1. beta-Si3N4, B substitutional on N (BN), N site at Wyckoff 2c (C3 axis), q = 0, B relaxed off-site, 1×10²⁰ defects/cm³, orientational average: HSE06 (partly with r²SCAN force constants) + T-matrix and Boltzmann transport (remark: the same calculation in r2SCAN missed its lab check; this method makes the pure crystal's conductivity far too high) κph at 300 K for a 20 nm phonon-boundary scattering length 19.9 W/m-K, κph at 300 K for a 100 nm phonon-boundary scattering length 43.5 W/m-K, κph at 300 K for a 1000 nm phonon-boundary scattering length 86.9 W/m-K
2. BN [F-43m], W on B's site, charge +1, 2 unpaired electrons, no free-carrier scattering, 1e20 defects/cm³: HSE06 (partly with r²SCAN force constants) + T-matrix and Boltzmann transport (remark: the same calculation in r2SCAN missed its lab check on dopants that give free carriers; the defect's scattering is probably a little low; leaves out scattering by the defect's spin or reorientation; from a small supercell, whose images affect the defect strongly) lattice thermal conductivity κL at 300 K including only the force-constant perturbation of the defect 375 W/m-K
3. α-Al2O3, As substitutional on O (AsO), net charge -1 per defect, number density 1 x 10^20/cm^3, scattering by free charge carriers excluded: HSE06 (partly with r²SCAN force constants) + T-matrix and Boltzmann transport (remark: the same calculation in r2SCAN missed its lab check on dopants that give free carriers; the defect's scattering is probably a little low) lattice thermal conductivity perpendicular to the c axis at 300 K 23.9 W/m-K, κL ∥ c at 300 K 24.4 W/m-K
4. bixbyite In2O3 [Ia-3, no. 206], interstitial H atom (H(i)), net charge +1 per defect, number density 1 x 10^20/cm^3, scattering by free charge carriers excluded: HSE06 (partly with r²SCAN force constants) + T-matrix and Boltzmann transport (remark: the same calculation in r2SCAN missed its lab check on dopants that give free carriers; the defect's scattering is probably a little low) lattice thermal conductivity at 300 K with defect scattering from force-constant changes only (defect mass neglected) 12.2 W/m-K
5. alpha-Ga2O3 [R-3c], Mg on Ga's site, charge -1, no free-carrier scattering, averaged over directions: HSE06 (partly with r²SCAN force constants) + T-matrix and Boltzmann transport (remark: the same calculation in r2SCAN missed its lab check on dopants that give free carriers; the defect's scattering is probably a little low) κph (T = 300 K, n_def = 1 × 10¹⁷ cm⁻³) 14.7 W/m-K, lattice thermal conductivity κL (300 K, 1e18 defects/cm³) 14.7 W/m-K, lattice thermal conductivity κl (300 K, 1e19 defects/cm³) 14.6 W/m-K, κ_latt(300 K) at a defect concentration of 1×10²⁰ cm⁻³ 14.3 W/m-K, κL at 300 K with 1 × 10²¹ defects/cm³ 12.0 W/m-K
6. zinc blende InP [F-43m, no. 216], S substitutional on P (SP), q = +1, no scattering by free electrons or holes: r²SCAN + T-matrix and Boltzmann transport (remark: this method missed its lab check on dopants that give free carriers; the defect's scattering is probably a little low) κph (T = 300 K, n_def = 1 × 10¹⁷ cm⁻³) 64.2 W/m-K, lattice thermal conductivity κL (300 K, 1e18 defects/cm³) 63.9 W/m-K, lattice thermal conductivity κl (300 K, 1e19 defects/cm³) 61.0 W/m-K, κ_latt(300 K) at a defect concentration of 1×10²⁰ cm⁻³ 45.7 W/m-K, κL at 300 K with 1 × 10²¹ defects/cm³ 22.5 W/m-K
7. cubic AlP: HSE06 (partly with r²SCAN force constants) + Boltzmann transport (3- and 4-phonon scattering) (remark: only informally compared with measurements) lattice thermal conductivity at 300 K without isotope scattering 105 W/m-K
8. 4H-SiC, Zn substitutional on Si (ZnSi), 4H polytype, Si(h) site, q = -2, no phonon-carrier scattering, defect concentration 1×10²⁰ cm⁻³, directionally averaged: HSE06 (partly with r²SCAN force constants) + T-matrix and Boltzmann transport (remark: the same calculation in r2SCAN missed its lab check on dopants that give free carriers; the defect's scattering is probably a little low; from a small supercell, whose images affect the defect strongly) κph at 300 K for a 20 nm phonon-boundary scattering length 25.8 W/m-K, κph at 300 K for a 100 nm phonon-boundary scattering length 55.4 W/m-K, κph at 300 K for a 1000 nm phonon-boundary scattering length 99.5 W/m-K
9. wurtzite AlN, Mo substitutional on Al (MoAl), charge state +1, 2 unpaired electrons, free-carrier scattering neglected, defect concentration 1 × 10²⁰ cm⁻³: r²SCAN + T-matrix and Boltzmann transport (remark: this method missed its lab check on dopants that give free carriers; the defect's scattering is probably a little low; leaves out scattering by the defect's spin or reorientation) lattice thermal conductivity perpendicular to the c axis at 300 K 135 W/m-K, κL ∥ c at 300 K 132 W/m-K
10. zinc blende GaP, Ge substitutional on Ga (GeGa), q = +1, no scattering by free electrons or holes: r²SCAN + T-matrix and Boltzmann transport (remark: this method missed its lab check on dopants that give free carriers; the defect's scattering is probably a little low) κph (T = 300 K, n_def = 1 × 10¹⁷ cm⁻³) 104 W/m-K, lattice thermal conductivity κL (300 K, 1e18 defects/cm³) 104 W/m-K, lattice thermal conductivity κl (300 K, 1e19 defects/cm³) 103 W/m-K, κ_latt(300 K) at a defect concentration of 1×10²⁰ cm⁻³ 96.0 W/m-K, κL at 300 K with 1 × 10²¹ defects/cm³ 66.1 W/m-K
11. zinc blende BAs, Ti substitutional on B (TiB), neutral charge state, 1 unpaired electron, off-site Ti, resembling a vacancy–interstitial pair: HSE06 (partly with r²SCAN force constants) + T-matrix and Boltzmann transport (remark: the same calculation in r2SCAN missed its lab check; leaves out scattering by the defect's spin or reorientation; rough, as its electronic state depends on the k-points) κph (T = 300 K, n_def = 1 × 10¹⁷ cm⁻³) 1530 W/m-K, lattice thermal conductivity κL (300 K, 1e18 defects/cm³) 1030 W/m-K, lattice thermal conductivity κl (300 K, 1e19 defects/cm³) 309 W/m-K, κ_latt(300 K) at a defect concentration of 1×10²⁰ cm⁻³ 84.9 W/m-K
12. diamond-cubic Ge [Fd-3m], interstitial F, charge -1, no free-carrier scattering: PBEsol (partly with r²SCAN force constants) + T-matrix and Boltzmann transport (remark: the same calculation in r2SCAN missed its lab check on dopants that give free carriers; the host's gap nearly or wholly closes in this functional) κph (T = 300 K, n_def = 1 × 10¹⁷ cm⁻³) 49.9 W/m-K, lattice thermal conductivity κL (300 K, 1e18 defects/cm³) 49.7 W/m-K, lattice thermal conductivity κl (300 K, 1e19 defects/cm³) 48.2 W/m-K, κ_latt(300 K) at a defect concentration of 1×10²⁰ cm⁻³ 41.0 W/m-K, κL at 300 K with 1 × 10²¹ defects/cm³ 26.3 W/m-K